First-principles data

| Formula | Space group | Case | Theory | Remark | Result | observed |
|---|---|---|---|---|---|---|
| Mo5W | Cmmm, orthorhombic | - | OFR2 | - | N(E) within ~0.2 eV of E_F 0.589 states/eV per atom | - |
| A15 SnV3 | Pm-3n, cubic | +1% biaxial strain in the (001) plane | HSE06 | - | N(E) within ~0.2 eV of E_F 0.816 states/eV per atom; elastic strain energy 3.867 meV per atom; mean in-plane stress (negative in compression) 2.912 GPa | - |
| Cd3HgS2Se2 | R3m | +3% biaxial strain in the (10-10) plane, other dimensions held | PBEsol | doubtful: the gap is so narrow that the bands may be crossed or inverted | calculated E_g 0.04 eV | - |
| ZrTiPt2Si2 | P-4m2 | -1.5% biaxial strain in the (001) plane | HSE06 | - | calculated minimum vertical band gap 1.737 eV | - |
| Ta2O5 | Cmmm, orthorhombic | +1.8% shear strain between [100] and [010] | revPBE0 | - | calculated E_g 4.46 eV | unstrained Ta2O5 (phase not stated): band gap 4.0 eV |
| ordered BCl1.5I1.5 | P-6, hexagonal | at 1 GPa | optPBE-vdW | - | minimum optical phonon frequency ω_min at the Γ point (imaginary modes negative) 37.95 cm^-1 | - |
| Cu2GaSi | P4/mmm | on the lattice of Ni2GaSi | r²SCAN | - | (ρλ)_c 5.119 10⁻¹⁶ Ω m² | - |
| AgAu3 | I4/mmm, tetragonal | - | r²SCAN | - | mass density 16.62 g cm⁻³; mean distance to the closest neighbouring atom 2.907 Å; unit-cell edge length a 4.111 Å; unit-cell edge length c 8.265 Å; avg. NN distance at the Au site (12 neighbors) 2.912 Å | - |
| RbLiZnO2 | P3m1 | - | PBEsol | - | θ_D^el 419.0 K | - |
| MgCs2H4 | I4/mmm, tetragonal | -0.8% uniaxial strain along [100] | AM05 | - | minimum optical phonon frequency ω_min at the Γ point (imaginary modes negative) 61.10 cm^-1 | - |
| SnCd3 | P4/mmm, tetragonal | on the lattice of In3Sn | PBEsol | - | calculated E_g 0.00 eV | - |
| ZrRhBi | F-43m | on the lattice of ZrRhSb | TPSSh | - | calculated minimum vertical band gap 2.061 eV | - |